MoVN2 in P4/mmm, at 5 GPa by PBEsol → ⟨v_F⟩ 4.493 10⁵ m/s
TaCu in Pm-3m by LDA → ⟨v_F⟩ 3.851 10⁵ m/s
NiAgPt2 in R-3m, on the lattice of NiAgCu2 by PBEsol → ⟨v_F⟩ 3.639 10⁵ m/s, DOS spin polarization near E_F -54.65 %, highest spin moment of any atom 0.673 Bohr magnetons, free-carrier plasma energy averaged over all directions 6.587 eV, intraband plasma energy for polarisation parallel to the basal plane 7.405 eV, Drude plasma frequency for light polarized along c 4.525 eV
NbN in Fm-3m by PW91 → ⟨v_F⟩ 8.778 10⁵ m/s
ZnPbS2 in P4mm by rev-vdW-DF2 → ⟨v_F⟩ 4.868 10⁵ m/s
AgGaSeTe in P4mm by optB86b-vdW → ⟨v_F⟩ 5.531 10⁵ m/s
Li2ScTa in Pmm2, +0.75% uniaxial strain along [100] by PBEsol → ⟨v_F⟩ 3.224 10⁵ m/s, strain energy 0.191 meV per atom, uniaxial tensile stress (negative in compression) 0.595 GPa
CaGa in Cmcm, on the lattice of CaSi by rSCAN (remark: doubtful) → ⟨v_F⟩ 4.272 10⁵ m/s